Compound	Case	Functional	In–F distance (bond broken in the reaction) [Å]	Mayer bond order of the In–F bond broken in the reaction	Ti–Cl distance (bond broken in the reaction) [Å]	Mayer bond order of the Ti–Cl bond broken in the reaction	r(In–Cl) for the bond made in the reaction [Å]	Mayer bond order (MBO) of the In–Cl bond created during the reaction
post-reaction complex of the ligand exchange InF3 + TiCl4 → InClF2 + TiCl3F in the gas phase	singlet	ωB97X-D3(BJ)	4.70	0.00	5.00	0.00	2.27	1.08